Simulation summary

| Compound | Case | Theory | Remark | Result |
|---|---|---|---|---|
| Nb substituting for one Si atom in the top layer of the Ni/Si-terminated NiSi(111) surface | shortest axis b, longest axis c | rev-vdW-DF2 | - | height of Nb above the clean surface's top atoms 0.01 Å; displacement of Nb from the lattice site 0.44 Å; distance from Nb to the nearest Ni 2.38 Å; distance from Nb to the nearest Si 2.63 Å; Bader charge of Nb 1.00 e; largest displacement of a host atom 0.62 Å |
| Nb in place of one Al atom 2.5 Å below the Al/Sc-terminated Al3Sc(111) surface | - | rev-vdW-DF2 | - | height of Nb above the clean surface's top atoms -2.47 Å; displacement of Nb from the lattice site 0.04 Å; distance from Nb to the nearest Al 2.84 Å; distance from Nb to the nearest Sc 2.87 Å; Bader charge of Nb -0.44 e; largest displacement of a host atom 0.10 Å |
| single niobium atom substituted into the molybdenum lattice 2.1 Å beneath the (110) face | - | rev-vdW-DF2 | - | height of Nb above the clean surface's top atoms -2.12 Å; displacement of Nb from the lattice site 0.00 Å; distance from Nb to the nearest Mo 2.68 Å; Bader charge of Nb 0.59 e; largest displacement of a host atom 0.04 Å |
| substitutional Nb at the Si site 4.4 Å below the Co/Si-terminated CoSi(100) surface | - | rev-vdW-DF2 | - | height of Nb above the clean surface's top atoms -4.31 Å; displacement of Nb from the lattice site 0.13 Å; distance from Nb to the nearest Co 2.43 Å; distance from Nb to the nearest Si 2.71 Å; Bader charge of Nb 1.11 e; largest displacement of a host atom 0.27 Å |
| Si-terminated C54-TiSi2(111) with one Ti atom 1.8 Å below the surface replaced by Nb | a < b < c setting | rev-vdW-DF2 | the clean surface is partly reconstructed | height of Nb above the clean surface's top atoms -1.78 Å; displacement of Nb from the lattice site 0.03 Å; distance from Nb to the nearest Si 2.62 Å; distance from Nb to the nearest Ti 3.13 Å; Bader charge of Nb 0.79 e; largest displacement of a host atom 0.04 Å |